## Rh-Al compound RhAl3 (space group P63/mmc), (0001)-oriented surface, film thickness 11.6 Å
r2SCAN meta-GGA results
D(E) averaged from about 0.2 eV below to about 0.2 eV above EF: 0.508 states/eV per atom

## AlPSe3 (space group C2/m), neutral V_Se (next to 2 Al and 1 P), calculated in a cell of 30 atoms
r2SCAN meta-GGA results
remark: doubtful: the moment doesn't fit the electron count, so bands are partly filled on this k-mesh
calculated largest gap near EF: 0.509 eV
calculated HOMO-LUMO energy gap ΔEHL: 0.000 eV

## Sr2CaGa2P4 (strontium calcium gallium phosphide) (space group P1)
r2SCAN meta-GGA results
hole effective mass (harmonic mean over directions): 0.348 m0
energy of mixing ΔE_mix (reference states: Sr3Ga2P4 and Ca3Ga2P4, both in space group C2/c): 1.23 meV/atom

## V-W compound V4W5 (space group C2/m)
HSE03 results
D(E) averaged from about 0.2 eV below to about 0.2 eV above EF: 0.623 states/eV per atom

## CdHg2Se3 (cadmium mercury selenide) (space group Cmc21)
vdW-DF2 results
formation energy per atom: -0.38 eV/atom

## La-Pd-Ga compound La5Pd2Ga (space group Fmmm), neutral Pd_i, pure-element reservoirs, 32-atom supercell
PET-MAD-S 1.6 (machine-learned potential) results
defect formation enthalpy ΔHf: -0.93 eV

## Au-Sn-Bi compound Au2SnBi2 (space group P21/m)
r2SCAN meta-GGA results
remark: doubtful: it includes the strain energy of another functional's geometry
formation energy per atom: 0.03 eV/atom

## Ca-Au-Cu compound CaAuCu4 (space group F-43m), neutral V_Au, calculated in a cell of 24 atoms
r2SCAN meta-GGA results
D(E) averaged from about 0.4 eV below to about 0.4 eV above EF: 0.360 states/eV per atom

## CsBeF3 (cesium beryllium fluoride) (space group P212121)
sX-LDA results
calculated energy band gap: 8.92 eV

## La-Pd-Tl compound LaPdTl (space group P31m), Pb_Tl, site fraction 1/9
r2SCAN+rVV10 results
D(E) averaged from about 0.4 eV below to about 0.4 eV above EF: 0.585 states/eV per atom

## Sc-Ru-Ir compound Sc4RuIr3 (space group I4/mmm), neutral V_Ru, pure-element reservoirs, 32-atom supercell
HSE06 hybrid DFT results
remark: doubtful: it includes the strain energy of another functional's geometry
defect formation enthalpy ΔHf: 1.74 eV

## lanthanum scandate (11-20) surface (space group P-6m2), film thickness 14.8 Å
mBEEF results
remark: doubtful: it includes the strain energy of another functional's geometry
surface energy γ: 1.62 J/m^2

## GdMnO3 (space group Pnma), (100) surface, 11.1 Å film
HSE06 hybrid DFT results
remark: not the ground state
largest on-site spin moment: 6.946 μ_B

## Au-Ag-Bi compound Au4Ag3Bi (space group Pmma), neutral V_Ag (site 3 of 3), pure-element reservoirs, 32-atom supercell
SCAN+rVV10 results
remark: doubtful: it includes the strain energy of another functional's geometry
defect formation enthalpy ΔHf: 0.44 eV

## CrTi2NbN4 (chromium titanium niobium nitride) (space group R3m), neutral V_N (next to 6 Ti), calculated in a cell of 32 atoms
r2SCAN meta-GGA results
remark: doubtful
total magnetic moment per cell: 9.943 μ_B

## Zr3N (zirconium nitride) (space group R-3c), (11-20)-oriented surface, film thickness 14.0 Å
r2SCAN+D3(BJ)-ATM results
D(E) averaged from about 0.2 eV below to about 0.2 eV above EF: 0.766 states/eV per atom